Calculated properties

## TiPdNiAu in I-4m2
PBEsol results
calculated band gap: 0.00 eV

## Ca₃Ni₈In in R3m, #160
OFR2 results
remark: doubtful: it includes the strain energy of another functional's geometry
energy of formation: -0.18 eV/atom

## NbRuCoAg in Pmmm, Pt substituting for Ru, 25% Pt
r²SCAN results
density of states within about 0.4 eV of the Fermi level: 0.669 states/eV per atom
spin polarisation near the Fermi level: -4.08 %
net spin moment of the cell: 3.813 μB
largest spin moment on one atom: 1.432 μB

## MgIrP in P2₁/c, #14, Pt-on-Ir substitution, Pt doping level: 25%
mBEEF results
density of states within about 0.4 eV of the Fermi level: 0.243 states/eV per atom

## Ta₅W₂VC₈ in Cm, #8, neutral C monovacancy (next to 3 Ta and 3 W), supercell size: 48 atoms
r²SCAN results
mean outward shift of the defect site's first shell of neighbours: 0.067 Å
largest shift of a host atom: 0.124 Å

## TaRh₂Al, (110)-oriented slab, approximately 10 Å thick
N12 results
density of states within about 0.2 eV of the Fermi level: 0.684 states/eV per atom

## La₅Ag₄Al in P4/mmm, #123
PET-OMat-S (machine-learned potential) results
remark: without LO-TO splitting
top optical phonon: 195 cm-1

## HfTiNiSi₃ in Amm2, #38, (010) surface, film thickness 7.4 Å
PBEsol results
work function: 4.41 eV